DFT results

transition-state theory on optB88-vdW//r2SCAN+rVV10 run on bare Mo(110), tricarbonyl(trimethylenemethane)ruthenium adsorbed, 1.12 nm² cell, gas at 10 Pa (remark: not checked against measurements; the adsorbed molecule has a nearly broken bond) finished: log10 θ_mol,eq (fractional, non-reactive) at 250 °C = 0.0
r2SCAN run on monoclinic HfO₂ (P2₁/c), complex of a nitrogen-on-oxygen substitution and a silicon-on-hafnium substitution, charge +3, at a 3-fold site of O, C1 symmetry, atom: the defect's Si, with 4 O and 1 N as neighbours finished: single-atom spring constant k_max along the stiffest direction with all other atoms clamped = 37.5 eV/Å², intermediate principal value of the onsite force-constant tensor Φ_ii (all other atoms clamped) = 30.0 eV/Å², minimum principal value of the onsite force-constant tensor Φ_ii (all other atoms clamped) = 24.0 eV/Å²